Computed values

the gas-phase dissociative ionization e⁻ + YCp2(SH) → YCp2⁺ + SH + 2 e⁻ was studied in ωB97M-V//ωB97X-D3(BJ) (remark: not checked against measurements), where its thermochemical threshold energy at 0 K equals 9.01 eV.

gaseous NiCl(NH2) (name: amidochloronickel) was studied in binary-encounter-Bethe (BEB) theory on G0W0 levels//ωB97X-D3(BJ) (remark: not checked against measurements), where its electron-impact ionization rate coefficient (Maxwellian electrons, kT = 2 eV) equals 2.2e-16 m³/s, its electron-impact ionization rate coefficient (Maxwellian electrons, kT = 3 eV) equals 1.9e-15 m³/s, its electron-impact ionization rate coefficient (Maxwellian electrons, kT = 5 eV) equals 1.2e-14 m³/s and its electron-impact ionization rate coefficient (Maxwellian electrons, kT = 10 eV) equals 6.3e-14 m³/s.

Within r2SCAN molecular dynamics, the recoil ejection of Cl from the surface of initially bare α-Al2O3(0001), then modified (O replaced by 2 Cl: 2.9 per nm²) (kick along the outward normal to the Cl atom, which has 2 Cl-Al bonds to the surface and lies 0.24 Å below the highest atom, 1.37 nm² cell at 0 K) (remark: not checked against measurements; the fragment may still share charge with the slab where its flight was stopped) is found to have an outward kinetic energy left to the Cl once it has escaped (estimated after a recoil of 7.816 eV) of 0.22 eV.

Within r²SCAN, an O vacancy with added F near the interface of Si4O5N2 on Si(001) (0.6 Å into the amorphous Si4O5N2 from interface 1) (remark: one site in one model; not checked against measurements) is found to have a passivation reaction energy (negative if exothermic) exchanging atoms with F2 molecules (Fermi level at mid-gap of Si) of -5.09 eV and a passivation reaction energy (negative if exothermic) from HF, releasing 1/2 H2 (Fermi level at mid-gap of Si) of -2.27 eV.

Within r2SCAN on HSE06 geometries, Al on C's site next to B on C's site in C [Fd-3m] (charge +1, spin 1/2, about Cs symmetry, nucleus: Al with 3 C at 1.80 to 1.84 Å and 1 B at 1.92 Å, part of the defect, 1.84 Å from the atom with the most spin) (remark: probably depends on the cell's size) is found to have a net spin on the atom (in its Voronoi cell) of 0.037 electrons.

An In atom (bonded to 6 O; 2.81 Å from the defect) at interstitial H (charge +1; as a hydroxyl; nearest metals In at 2.6 Å, In at 2.7 Å, In at 2.7 Å, In at 2.8 Å and In at 2.8 Å) in indium zinc oxide (amorphous, 5 In per 1 Zn) was studied in r²SCAN (remark: not checked against measurements; a learned potential made the glass; without the cell's charged background, about 0.2 eV higher per unit of positive charge; with the core hole its sign may differ), where its initial-state In 1s binding-energy shift (relative to its element's mean in the defect-free film) equals -0.54 eV and its initial-state In 1s binding-energy shift (relative to the same atom without the defect) equals -0.19 eV.

The band of the Si-O stretch of OH bonded to Si (mixed with the motion of the slab's own bonds; bend of OH bonded to Si; 7 modes per cell) at the reacting site before the step Hf-O-H* + HfCl4 → Hf-O-HfCl3* + HCl (earlier: HfCl4 binds at O-H and loses Cl as HCl, then H2O replaces the grafted group's Cl with OH, releasing HCl (three times)) on α-cristobalite SiO₂(101) slab bearing 4.9 single silanols (≡Si-OH) per square nanometer of surface (1.6 nm² surface cell) was studied in GGA-PBEsol, where its mean length of the stretching bonds equals 1.629 Å.

Within RPBE//rev-vdW-DF2, the reaction Ru(C6H6)(chd)* → Ru(cyclo[CH2CHCHCHCHCH])(C6H6)* + H* on Ru(10-11) (chd: 1,3-cyclohexadiene) is found to have an activation barrier from the adsorbed reactant of 1.04 eV and an energy of the transition state relative to the gas-phase reactant of 0.90 eV.